Ta2Sn (I4/mmm) by SOGGA (remark: without LO-TO splitting) => highest phonon wavenumber at q = 0 (without LO–TO splitting) 200 cm-1
K₃TaS₄ (I-43m) by HSE (remark: without LO-TO splitting) => highest phonon wavenumber at q = 0 (without LO–TO splitting) 431 cm-1
BaFe₂PAs (I4mm), uniaxial strain ∥ [100]: -1.5% by PET-OMat-S (machine-learned potential) (remark: without LO-TO splitting) => highest phonon wavenumber at q = 0 (without LO–TO splitting) 405 cm-1
Zr₂CuAs₄ (P-4m2) by r²SCAN (remark: without LO-TO splitting) => highest phonon wavenumber at q = 0 (without LO–TO splitting) 229 cm-1